t-ZrO2 (101) slab in vacuum (P42/nmc, 6 cation layers), indexed on a 3.6 × 3.6 × 5.2 Å cell, bare, doped with 1 La for Zr and 1 interstitial H per 45 Å² cell, dopants in the second cation layer by LDA on r²SCAN+rVV10 geometries (remark: not checked against measurements) → solution energy with chemical potentials set by H2O, hexagonal La2O3 and monoclinic ZrO2 -0.392 eV per La, Δ(E_vac,near − E_vac,far) on doping (faces near to and far from the dopants) 0.01 eV